{"compound": "YSi2", "space_group": "P6/mmm", "system": "Ir substituting for Si, 2.08% Ir", "method": "DFT-r2SCAN", "density of states within about 0.4 eV of the Fermi energy [states/eV per atom]": 0.451}
{"compound": "A15 Cr₃Ir", "system": "tantalum substitutional on chromium, on 1 of 24 sublattice sites", "method": "DFT-r2SCAN", "density of states within about 0.4 eV of the Fermi energy [states/eV per atom]": 1.297}
{"compound": "LuHCl", "system": "sheet", "method": "DFT-r2SCAN", "unit cell dimension a [Å]": 3.628, "thickness between the outermost atoms [Å]": 5.952}
{"compound": "Co₃Zn", "space_group": "R3̄m, rhombohedral", "system": "(101̄0) slab, 5.8 Å thick layer", "method": "DFT-HSE06", "calculated band-gap energy [eV]": 0.0}